HfTaS3Se in P3m1 was studied in r²SCAN+rVV10, where its formation energy per atom equals -1.4 eV/atom.
Within DFT (LDA), AlCuW<sub>2</sub> in Pmmm is found to have a formation energy per atom of 0.2 eV/atom.